## amorphous Ga-Zn oxide (Ga:Zn = 2:1), O atom (bonded to 2 Ga and 1 Zn; 2.65 Å from the defect) at an O vacancy (charge +2; the missing O was bonded to 2 Ga and 2 Zn; nearest metals Ga at 2.2 Å, Zn at 2.4 Å, Ga at 2.4 Å, Zn at 2.7 Å and Zn at 2.8 Å)
DFT (r2SCAN) results
remark: such values missed their lab check; a learned potential made the glass
C_Q(¹⁷O): 6.25 MHz
quadrupolar asymmetry parameter η_Q: 0.71

## bare Cu(100), surface Cu atom (bonded to 8 Cu, and to N of the adsorbate; 0.1 Å above the adsorbate-free surface's top heavy atom) beside intact adsorbed aniline, coverage 0.99 per nm²
r²SCAN+rVV10 results
shortest Cu–Cu bond length: 2.49 Å
d_max(Cu–Cu): 2.59 Å
bond length between surface Cu and adsorbate N: 2.23 Å